| Crystal | System | Theory | Remark | Log10 of the equilibrium fractional coverage by the intact molecule, ignoring reactions (400 °C) |
|---|---|---|---|---|
| amorphous SiO2 film surface with an areal OH density of 4.1/nm² | MoCl5 adsorbed on a full inhibitor layer of trimethoxy(phenyl)silane (bound by SiPh(OMe)3 + H* → SiC8H11O2* + CH4O; 2.1 per nm²), 1.45 nm² slab cell, gas phase at 10 Pa | transition-state theory on r²SCAN+rVV10 | not checked against measurements; one patch of a glass that a learned potential made; the slab has a lower form; with estimated vibrations | -8.5 |